Simulation summary

clean W(110) vs. amorphous TiO₂ with 4.1 OH/nm², initial uptake of tetrakis(dimethylamido)hafnium after the inhibitor acetylacetone (enol) (100 Pa; a layer with a one-molecule gap in each cell wherever it stays), precursor at 10 Pa | transition-state theory on optB88-vdW//r²SCAN+rVV10 (no better than guessing on published processes) (remark: r2SCAN+rVV10 missed its lab check on sticking probabilities; first steps on ideal surfaces, not a film's selectivity; one patch of a glass that a learned potential made; this approach missed its lab check on selectivity; uptake on W(110) is rough) | log10 of the uptake rate on W(110) over that on TiO2 (150 °C) -3.6